Simulation summary

With r2SCAN+U, we obtain for Y2V2O7 (P-1) (at 600 K) a lattice thermal conductivity κ_L of an individual 100 nm crystallite along the a axis of 2.7 W m-1 K-1, a lattice thermal conductivity along the b axis within a single 100 nm grain of 2.6 W m-1 K-1 and a phonon thermal conductivity in the c direction inside one 100 nm grain of 2.8 W m-1 K-1.